Calculations on In for Si in plane 2 (site 1, with 4 Si as neighbours) at a contact of amorphous Ti0.33Si0.67 on Si, sample 2 with a tunnelling model on r2SCAN (VASP, relaxed) yield a log10 of the specific contact resistivity in Ω·cm² of -9.11.

With a tunnelling model on HSE06 + spin-orbit coupling, we obtain for the B-for-Si substitution at plane 4, site 1 (4-fold coordinated by Si) in a-Ti₀.₅₀Si₀.₅₀-on-Si contact sample 26 a log10 of the specific contact resistivity in Ω·cm² of -9.03.

Calculations on the S_Si impurity at film site 2 in wide sample 8 of the Si/a-Ti₀.₅₀Si₀.₅₀ interface (local coordination 5 Ti + 1 Si) with a tunnelling model on r2SCAN (VASP, relaxed, k points: 3) yield a log10 of the specific contact resistivity in Ω·cm² of -9.13.

With a tunnelling model on r2SCAN (VASP, relaxed), we obtain for As for Si in plane 4 (site 1, with 4 Si as neighbours) at a contact of amorphous Ti0.33Si0.67 on Si, sample 4 a log10 of the specific contact resistivity in Ω·cm² of -9.54.